First-principles data

Crystal	Case	Method	Remark	Reaction energy [eV]
Si dangling bond (three O back bonds) near the SiO$_2$/Si(001) interface (model 3)	3.6 Å into the amorphous SiO2 from interface 2, total charge 0, reaction: Si-H + HF → Si-F + H2	DFT (r2SCAN)	one path at one site in one model; not checked against measurements	-0.95